Q: What does PBEsol give for anatase TiO2 with 3 Sn for Ti in 8 formula units (one quasi-random cell, stress-free, space group P2, the ideal anatase cell's axes a ≤ b) (remark: not checked against measurements; includes local shifts around the defects)?
A: The mean polar off-centring of titanium along the a axis is 0.002 angstrom, the average Ti polar off-centering along b is 0.002 angstrom, the mean Ti polar displacement ⟨u_c⟩ is 0.000 angstrom and the ionic dipole moment per unit volume from formal charges is 0.2 μC/cm².

Task: estimate the r2SCAN+rVV10 result for SiF4 adsorbed on bare θ-TaN(0001), ending in Ta (coverage 1.12 per nm², reacted: split into SiF3 (on Ta) and F (on Ta), 1 Si-F bond opened) (remark: this method missed its lab check; the surface is metastable, as it has a lower form; other products may be lower).
Answer: reactive adsorption energy from the gas (negative if exothermic) -2.46 eV

Q: What does rev-vdW-DF2 give for an adlayer of MoCp on Mo(321) (1.67 nm² cell)?
A: The surface work function at 0.6 adsorbates/nm² is 4.23 eV, the q_Bader per adsorbate (average, 0.6 nm⁻²) is -0.04 e, the surface work function at 1.2 adsorbates/nm² is 3.95 eV, the q_Bader per adsorbate (average, 1.2 nm⁻²) is -0.15 e, the surface work function at 1.8 adsorbates/nm² is 3.86 eV and the q_Bader per adsorbate (average, 1.8 nm⁻²) is -0.14 e.

Q: What does ωB97M-V//ωB97X-D3(BJ) give for the dissociation of an isolated SbF3 molecule into SbF2 and F⁻ upon capture of a free electron (remark: not checked against measurements)?
A: The 0 K thermochemical threshold energy is 1.60 eV.